Simulation summary

With MACE-MPA-0 (machine-learned potential), we obtain for tetragonal Ti<sub>2</sub>Si<sub>3</sub>C<sub>5</sub> [No. 119] a bulk modulus B<sub>0</sub> of 172 GPa. With MACE-MPA-0+D3(BJ) (machine-learned potential), we obtain for monoclinic LaYAg<sub>2</sub>Te<sub>4</sub> [No. 4] a bulk modulus B<sub>0</sub> of 42 GPa. With SOGGA, we obtain for Pb5Si3 [P-43m] a bulk modulus B<sub>0</sub> of 43 GPa. With DFT-PBEsol, we obtain for triclinic VCr<sub>3</sub>Se<sub>5</sub>S [No. 1] a bulk modulus B<sub>0</sub> of 58 GPa.